Calculated properties

According to r2SCAN+SOC, neutral Br on the I site (BrI) in Cu2HgBr3I (space group P1, no. 1) (35 atoms/cell) has a calculated largest spacing between adjacent energy levels near the Fermi level of 0.495 eV and a calculated ε(lowest unoccupied) − ε(highest occupied) of 0.495 eV.

At the HSE level, SnGe7SeTe7 (space group P1) shows a calculated largest spacing between adjacent energy levels near the Fermi level of 0.293 eV and a calculated ε(lowest unoccupied) − ε(highest occupied) of 0.293 eV.

According to HSE, neutral interstitial Li (Li_i) in Sr2Zn2Sb2O (space group P63/mmc, no. 194) (42 atoms/cell) has a calculated largest spacing between adjacent energy levels near the Fermi level of 1.092 eV and a calculated ε(lowest unoccupied) − ε(highest occupied) of 0.000 eV.

According to GGA-PBEsol, the neutral Al vacancy (VAl) (site 1 of 3) in ordered In0.25Al0.75P (space group R3m, no. 160) (32 atoms/cell) (remark: doubtful: the moment doesn't fit the electron count, so bands are partly filled on this k-mesh) has a calculated largest spacing between adjacent energy levels near the Fermi level of 0.801 eV and a calculated ε(lowest unoccupied) − ε(highest occupied) of 0.000 eV.